Simulation summary

When PbVTe₃ (space group Cmcm) is calculated with DFT (PBE), the volume is 34.0 Å³/atom.

We ran HSE06 hybrid DFT on KScTa₂O₇ (space group I-4m2) and found that its calculated least direct gap is 4.43 eV, its density is 6.54 g/cm³ and its energy above competing phases is 36 meV/atom.

We ran r2SCAN meta-GGA on Ti2OsIr5B (space group P4/nmm) and found that its energy of formation is -0.70 eV/atom.

We ran r2SCAN meta-GGA on Cs₃InCl₆ (space group F-43m) and found that its net moment is 0.00 μB/atom.